Q: What does r²SCAN give for the Ga(In)–Oᵢ center in c-In₂O₃ (charge +1, C1 symmetry, local vibrational mode: the only one, mainly a stretch of O-O) (remark: its lab check passed, but had no case like this)?
A: The harmonic wavenumber is 1057 cm-1, the harmonic wavenumber (¹⁸O in place of ¹⁶O at the defect's O) is 1027 cm-1 and the harmonic wavenumber (¹⁸O in place of ¹⁶O at an O 1.35 Å from the defect's O) is 1029 cm-1.

Q: What does r2SCAN+rVV10 give for the reaction B-O-H* + AlMe3 → B-O-AlMe2* + CH4 (next cycle's ligand exchange; following O-H* + BCl3 → O-BCl2* + HCl and then O-BCl2* + H2O → O-BCl(OH)* + HCl and then O-BCl(OH)* + H2O → O-B(OH)2* + HCl; the grafted B is bonded to one O of the surface) on α-cristobalite SiO₂(101) at a hydroxyl coverage of 4.9 nm⁻² (one OH per silanol Si) (1.63 nm² cell) (remark: this method missed its lab check on barriers; other bonds change too)?
A: The reverse barrier (from the adsorbed products) is 2.38 eV.

Task: estimate the HSE06 at r2SCAN's lattice result for the Si(Zr)–Ta(Zr) center in monoclinic ZrO₂ (P2₁/c) (charge -1, C1 symmetry, atom: the defect's Si, with 3 O as neighbours).
Answer: single-atom (Einstein) wavenumber (stiffest axis, with all other atoms held) 441 cm-1

Q: What does HSE give for interstitial C next to interstitial C in 4H-SiC (P63mc) (in its lowest form at each charge) (remark: not checked against measurements)?
A: The relaxation volume (charge +1, Fermi level at the valence band top) is 20.1 Å³, the relaxation volume (charge +1, Fermi level at the conduction band bottom) is 20.5 Å³, the slope of the formation energy with tensile biaxial strain in the (001) plane (charge +1, Fermi level at the valence band top) is -771 meV/%, the slope of the formation energy with tensile strain under uniaxial stress along [100] (charge +1, Fermi level at the valence band top, minimum over orientations) is -427 meV/% and the slope of the formation energy with tensile strain under uniaxial stress along [100] (charge +1, Fermi level at the valence band top, maximum over orientations) is -61 meV/%.

Task: estimate the PBEsol + non-self-consistent spin-orbit coupling on rescaled r2SCAN geometries result for a suspended (100)-oriented film, 1.05 nm in thickness, of OsAl (Pm3̄m) (7 atomic layers, both faces Al-terminated, 300 K, current along [010]) (remark: not checked against measurements).
Answer: ballistic conductance per width (Fermi level shifted by -0.2 eV) 12.3 G₀/nm, ballistic conductance per width (Fermi level shifted by -0.1 eV) 12.4 G₀/nm, ballistic conductance per width (Fermi level shifted by +0.1 eV) 10.4 G₀/nm and ballistic conductance per width (Fermi level shifted by +0.2 eV) 8.24 G₀/nm

Q: What does r²SCAN give for Hf on Si's site near the interface of SiO2 on the polar faces of 4H-SiC (2.5 Å into the amorphous SiO2 from interface 2, the C face, (000-1), of 4H-SiC against SiO2, at a site bonded to 1 C + 3 O, Fermi level at the VBM of 4H-SiC, against hcp Hf and Si) (remark: one site in one model; includes a wider rearrangement of the stack; its rebonding leaves an atom further out short of a bond; not checked against measurements)?
A: The formation energy (charge +1) is -1.24 eV, the formation energy (charge 0) is 0.08 eV, the formation energy (charge -1) is 0.80 eV and the formation energy (charge -2) is 2.96 eV.

Task: estimate the HISS result for N_O near the a-SiO₂/a-InGaZnO₄ interface (0.8 Å into the amorphous InGaZnO4 from interface 1, at a site bonded to 1 Ga + 1 In + 1 Si) (remark: one site in one model; the glass itself may hold the carrier; includes a wider rearrangement of the stack; not converged with the cell's size; an unsure charge correction; the same calculation in HSE06 missed its lab check).
Answer: transition level above valence band of amorphous InGaZnO4 (+5/-1) 2.68 eV

Q: What does DD-PBE0 on HSE06 geometries give for Ga on Sn's site next to a vacancy of O in rutile SnO2 (P42/mnm) (charge +2, spin 1/2, about Cs symmetry, nucleus: Sn with 6 O at 2.02 to 2.20 Å, 2.2 Å from the atom with the most spin) (remark: the isotropic part lacks core polarization)?
A: The isotropic ¹¹⁹Sn hyperfine coupling a is 118 MHz and the axial ¹¹⁹Sn hyperfine coupling b (A∥ = a + 2b) is 6.12 MHz.

Task: estimate the r2SCAN+rVV10 result for one H2O molecule in CaMgSi₂O₆ glass (at one cell's bottleneck, centred 1.93 Å from the nearest atom of the undisturbed glass, closest contact H to O 1.53 Å) (remark: not checked against measurements; a learned potential made the glass; bonds of the glass change; for the intact gas, which may also react with the glass; a lower path may be missing).
Answer: barrier to permeation (highest point of the easiest path through the glass, relative to the free gas) 0.23 eV, barrier to diffusion (highest point of the easiest path through the glass, relative to the lowest site) 1.56 eV and zero-point correction to the barrier to permeation 0.10 eV

Task: estimate the RPBE//r2SCAN+rVV10 result for the etch step *Ir + *OH + HF(g) → *Ir-F + H2O(g) (HF turning OH into H2O; once the site has reacted with 1 HF) on IrO₂ (110) surface, no adsorbates (1.20 nm² cell) (remark: not checked against measurements; a better way to the gas may need less; a structure isn't fully relaxed; its electronic state is in doubt; other bonds change too).
Answer: desorption energy of the gaseous product 1.53 eV

Task: estimate the r2SCAN ΔSCF on r2SCAN+rVV10 geometries result for a surface Ti atom (bonded to 8 Si, and to F of the adsorbate; 0.2 Å above the adsorbate-free surface's top heavy atom) beside reacted CF (split into C (on Si and Ti) and F (on Ti)) on pristine (001) facet of C54-type TiSi₂ (coverage 0.64 per nm²) (remark: its lab check passed, but had no case like this; the thin slab distorts; the surface is metastable, as it has a lower form; other products may be lower).
Answer: core-level Ti 2p3/2 binding-energy shift (relative to the substrate's own line) 1.14 eV, initial-state part of the Ti 2p3/2 shift (relative to the substrate's own line) 1.33 eV and final-state (screening) part of the Ti 2p3/2 shift (relative to the substrate's own line) -0.19 eV

Q: What does HISS give for a near-interface V_O–F defect in the Al₂O₃/In₀.₅Ga₀.₅As(110) stack (0.3 Å into the amorphous Al2O3 from interface 1, the upper (110) face of In0.5Ga0.5As against Al2O3) (remark: one site in one model; includes a wider rearrangement of the stack; the carrier is trapped on other atoms nearby; not checked against measurements)?
A: The binding energy (positive if bound) relative to a free F atom (charge +1 before and after) is 4.74 eV and the binding energy (positive if bound) relative to a free F atom (Fermi level at the VBM of In0.5Ga0.5As) is 4.74 eV.